## amorphous InGaZnO$_{4}$ with 6.9×10¹⁴ OH/cm², reaction O-H* + O-Si(SiCl3)Cl2* → (O)2Si(SiCl3)Cl* + HCl (later ligand exchange; following O-H* + Si2Cl6 → O-Si(SiCl3)Cl2* + HCl; the grafted Si is bonded to one O of the surface; SiCl3 = trichlorosilyl), surface cell area 1.16 nm²
r2SCAN+rVV10 results
remark: one patch of a glass that a learned potential made
ZPE correction to E$_{a}$: -0.01 eV

## second transition state in the aqueous cleavage of the Si-Si bond of Si(OH)-Si under the dimer of a nine-atom cage cut from Si(100) and capped with H (a cluster model of silicon) by F⁻, 3 further explicit waters, etchant at 1 mol/L, associative path; at this point: Si-Si breaks
ωB97M-V/SMD//B3LYP-D4 results
Wiberg bond index of the Si–Si bond to the leaving group: 0.15
IAO-derived charge of the silicon center: 1.10 e
q$_{IAO}$(leaving Si): -0.31 e

## 4H-SiC (P63mc), Al on Si's site next to interstitial C, 4H polytype, charge +1, Cs symmetry
DFT (r2SCAN) results
d(C–C) at the defect: 1.254 Å
total spin magnetic moment: 0 μ_B

## Si-terminated MoSi$_{2}$(10$\bar{1}$1) slab (hexagonal bulk structure) with SiHCl$_{3}$ adsorbed
rev-vdW-DF2 results
remark: this method missed its lab check on binding energies
Gibbs free energy change on adsorption (harmonic) at 200 °C and 10 Pa: 0.78 eV
Gibbs free energy change on adsorption (harmonic) at 300 °C and 10 Pa: 1.01 eV
Gibbs free energy change on adsorption (harmonic) at 400 °C and 10 Pa: 1.24 eV

## α-aluminum(III) oxide (R$\bar{3}$c, no. 167), Sn$_\text{Al}$, q = -1
hybrid DFT (HSE06) results
smallest eigenvalue of the on-site force-constant matrix of Sn: 11.2 eV/Å²
on-site force constant of Sn along the intermediate principal axis: 20.5 eV/Å²
Sn self-force constant along the stiffest principal axis: 20.5 eV/Å²

## Sb + Re system (two neutral atoms in free space), lowest of the calculated electronic states
scalar-relativistic r2SCAN results
HOMO energy at 0.4 Å: -5.39 eV
HOMO energy at 0.45 Å: -5.15 eV
HOMO energy at 0.5 Å: -5.09 eV
HOMO energy at 0.6 Å: -5.55 eV
HOMO energy at 0.7 Å: -5.18 eV
HOMO energy at 0.8 Å: -5.14 eV

## wz-Al$_{0.75}$Sc$_{0.25}$N with a cation-site La concentration of 8.33%, (0001) film, +2% epitaxial strain, one Al$_{32}$Sc$_{12}$La$_{4}$N$_{48}$ SQS supercell
r2SCAN+rVV10 results
average Born dynamical charge of Al transverse to the c axis: 2.65 e
mean Born effective charge of aluminum parallel to the c axis: 2.77 e
average Born dynamical charge of La transverse to the c axis: 3.79 e
mean Born effective charge of lanthanum parallel to the c axis: 3.82 e
average Born dynamical charge of Sc transverse to the c axis: 3.03 e
mean Born effective charge of scandium parallel to the c axis: 3.40 e

## bare Cu(111), HfCl4 adsorbed on a full inhibitor layer of pivalic acid (bound by tBuCOOH → C5H9O2* + ½ H2; 3.4 per nm²), less one molecule per cell,, 1.48 nm² cell
transition-state theory on optB88-vdW//r2SCAN+rVV10 results
remark: not checked against measurements; the inhibitors move aside, over an unknown barrier; with estimated vibrations
activation energy of non-dissociative desorption at 250 °C (Arrhenius): 1.91 eV
decadic logarithm of the molecular desorption rate constant in s⁻¹ at 150 °C: -6.0
decadic logarithm of the molecular desorption rate constant in s⁻¹ at 250 °C: -1.6
decadic logarithm of the molecular desorption rate constant in s⁻¹ at 350 °C: 1.4